Formula, Symmetry, Method, Result
Ca3ReH7, "P63/mmc, no. 194", DFT (r2SCAN), energy above hull 0.0 meV/atom; cohesive energy 3.30 eV/atom; density 3.67 g/cm³; formation energy with spin-orbit coupling -0.554 eV/atom
Ba3SrPa2N6, "C2/m, no. 12", DFT (r2SCAN), energy above hull 13 meV/atom; cohesive energy 5.45 eV/atom; density 7.63 g/cm³; formation energy with spin-orbit coupling -1.346 eV/atom
Ba3Bi, P21/m, r2SCAN+rVV10, log moment slope with log volume 0.07; hydrostatic bulk modulus 14.1 GPa
RhPd14Zn, "Amm2, no. 38", DFT (r2SCAN), states at the Fermi level per eV per atom of its element (Rh 4d) 1.39; states at the Fermi level per eV per atom of its element (Pd 4d) 1.04; states at the Fermi level per eV per atom of its element (Zn 3d) 0.008
RhPdSn, "Pnma, no. 62", DFT (r2SCAN), width of hyperbolic range 0.00 eV; mean interband ε2 from 800 to 2500 nm 35
C18H10S2, P21/c, hybrid DFT (HSE06), calculated least direct gap 2.63 eV; calculated band gap with spin-orbit coupling 2.63 eV
NbCr4Sn, "F-43m, no. 216", DFT (r2SCAN), nearest neighbours (Cr–Cr) 2.45 Å; nearest neighbours (Cr–Sn) 2.87 Å; nearest neighbours (Nb–Cr) 2.87 Å
K3Y3TiSe8, R-3m, r2SCAN+rVV10, nearest neighbours (Ti–Se) 2.63 Å; nearest neighbours (Y–Se) 2.84 Å; nearest neighbours (K–Se) 3.24 Å